DFT results

Formula & Symmetry & Case & Method & Remark & Result \\
\hline
NaTiAlTaO6 & R3 & - & WC & - & net spin moment 0.1 μB/atom \\
Cu2HgBr3I & P1 & neutral Br-on-I antisite, 35-atom cell, from the pure elements & r2SCAN+SOC & doubtful: it includes the strain energy of another functional's geometry & ΔE_f -0.2 eV \\
Nb4Cu3 & Cmmm & Ta(Nb) (15-fold site), 1 in 16 & PET-OMat-S (machine-learned potential) & - & substitutional energy 0.0 eV \\
In7N2P3As2 & P1 & S(P) (site 1 of 3), 1 in 6 & r²SCAN & - & lattice parameter a 4.050 Å; b-axis lattice constant 6.949 Å; lattice constant c 12.12 Å; average of the 4 shortest interatomic distances from the doping site 2.605 Å; change in cell volume per atom 0.919 % \\
Sc2Ni3Si & P63/mmc & neutral Ni vacancy, 36-atom cell & PBEsol & - & average DOS within approximately ±0.4 eV of the Fermi level 0.642 states/eV per atom \\
VNbO4 & P2/c & F substituting for O (next to 2 Nb and 1 V), 1 in 16 & PBEsol & - & substitutional energy -0.1 eV \\
(0001)-oriented Pd2Ag7 surface & P-31m & 6.9 Å film & r²SCAN & - & surface energy γ 1.0 J m-2 \\
Mn3Al10 & P63/mmc & - & LDA & doubtful: it includes the strain energy of another functional's geometry & E_f -0.2 eV atom⁻¹ \\